{"compound": "In2GaP2Sb", "space_group": "Imm2", "system": "(010) surface, 18.8 Å film", "method": "GGA-PBEsol", "ionization potential (IP) [eV]": 4.62}
{"compound": "Sc2Se", "space_group": "Pnma", "system": "(100) surface, 3.6 Å film", "method": "HSE", "ionization potential (IP) [eV]": 3.49}
{"compound": "Ba₃Sr₃Sn₂Te₈", "space_group": "Pm", "method": "PBEsol0", "remark": "doubtful: it includes the strain energy of another functional's geometry", "E_mix (ref. Ba₃SnTe₄ and Sr₃SnTe₄, both Pmm2) [meV/atom]": 14.35}
{"compound": "NaBiF₆", "space_group": "R3̄", "system": "Mg dopant on a Na site, site fraction 1/4", "method": "GGA-PBEsol", "remark": "doubtful", "cell spin magnetic moment [μB]": 0.405, "maximum atom-resolved spin moment [μB]": 0.023}
{"compound": "InScN₂(010) surface", "space_group": "Pmc2₁", "system": "18.3 Å thick", "method": "r²SCAN", "specific surface energy [J/m2]": 1.44}
{"compound": "RuFeAl₂", "space_group": "Fm3̄m", "system": "Ge dopant on an Al site, site fraction 1/16", "method": "MS-B86bl", "remark": "doubtful: the cells may differ in a second way, such as a distortion that only some of them made, so their differences needn't come from the stated change", "D(E) averaged from about 0.4 eV below to about 0.4 eV above E_F [states/eV per atom]": 0.385, "spin polarization near the Fermi level [%]": -24.16, "cell spin magnetic moment [μB]": 7.96, "maximum atom-resolved spin moment [μB]": 1.979}
{"compound": "InGaAlN3", "space_group": "Cc", "system": "Si substituting for N (next to 1 Al, 2 Ga and 1 In), 4.17% Si", "method": "r²SCAN", "cell spin magnetic moment [μB]": 1, "maximum atom-resolved spin moment [μB]": 0.249}
{"compound": "TaSi₂", "space_group": "P3₂12", "system": "Sn dopant on a Ta site, site fraction 1/9", "method": "r²SCAN", "D(E) averaged from about 0.4 eV below to about 0.4 eV above E_F [states/eV per atom]": 0.298}
{"compound": "Ru₂CoCu₂Al₅", "space_group": "P4mm", "method": "WC", "D(E) averaged from about 0.4 eV below to about 0.4 eV above E_F [states/eV per atom]": 0.433, "spin polarization near the Fermi level [%]": 0.27, "maximum atom-resolved spin moment [μB]": 0.263}
{"compound": "WMo₃Se₄Te₄", "space_group": "Cm", "system": "isolated sheet, number of layers: 3", "method": "PET-OMat-S+D3(BJ) (machine-learned potential)", "cleavage energy [J/m2]": 0.61}
{"compound": "Nb₂Cr₃Si", "space_group": "P6₃/mmc", "system": "Al dopant on a Si site, site fraction 1/6", "method": "HISS", "D(E) averaged from about 0.4 eV below to about 0.4 eV above E_F [states/eV per atom]": 0.290}
{"compound": "In3Al2PSb4", "space_group": "Cm", "system": "(010) surface, 4.4 Å film", "method": "GGA-PBEsol", "CBM depth below vacuum [eV]": 3.73}
{"compound": "CdTe(001) surface", "space_group": "Pnma", "system": "7.7 Å thick", "method": "GGA-PBEsol", "remark": "doubtful: the cells may differ in a second way, such as a distortion that only some of them made, so their differences needn't come from the stated change", "CBM depth below vacuum [eV]": 3.98, "experiment": "CdTe (zinc blende, F-43m): electron affinity 4.28 eV (300 K)"}
{"compound": "A15 Ti₃Ir", "system": "Mo dopant on an Ir site, site fraction 1/8", "method": "MS1", "remark": "doubtful: it includes the strain energy of another functional's geometry", "substitution energy [eV]": 2.80}
{"compound": "Sr₂ZrTiO₆", "space_group": "Fm3̄m", "method": "LAK", "average volume per atom [Å^3/atom]": 13.3}
{"compound": "ScMnAl", "space_group": "Imma", "system": "neutral Sc-on-Mn antisite, periodic cell with 36 atoms", "method": "r²SCAN", "mean outward relaxation of the nearest neighbours around the defect [angstrom]": 0.083, "maximum host-atom displacement [angstrom]": 0.126}